Calculated properties

Formula  Space group  Case  Functional  VBM depth below vacuum [eV]
CsThPa$_{2}$O$_{3}$N$_{3}$(001) surface  C2/m  -  r²SCAN+rVV10  0.86
UO$_{2}$(SeO$_{4}$)  P$\bar{1}$  (100) face  r²SCAN+D4  9.20